First-principles data

compound	case	method	remark	dopant scattering potential for electrons (rms matrix element times cell volume, between states 1.18 Å⁻¹ apart and 0.00 eV from the band edge) [eV Å³]
4H polytype of SiC (P6₃mc) in which nitrogen occupies 1.56% of the carbon sites (7.6×10²⁰ dopants per cm³)	periodic array of neutral dopants, site beside 4 Si (quasi-cubic), at the undoped r2SCAN lattice, site symmetry 3m, no spin-orbit coupling	HSE06 on r²SCAN geometries	not checked against measurements; another form is close in energy, and other methods may prefer it	120